First-principles data

| Crystal | System | Theory | Remark | Initial-state O 1s binding-energy shift (relative to its element's mean in the defect-free film) [eV] | Initial-state O 1s binding-energy shift (relative to the same atom without the defect) [eV] |
|---|---|---|---|---|---|
| am-InGaZnO₄ | O atom (bonded to 1 In, 1 Ga and 1 Zn; to 2 In and 1 Zn without the defect; 3.65 Å from the defect) at an O vacancy (charge 0; the missing O was bonded to 2 In, 1 Ga and 1 Zn; nearest metals In at 2.0 Å, In at 2.1 Å, Ga at 2.4 Å, Zn at 2.4 Å and In at 3.2 Å) | r²SCAN | not checked against measurements; a learned potential made the glass; with the core hole its sign may differ | -0.69 | -0.14 |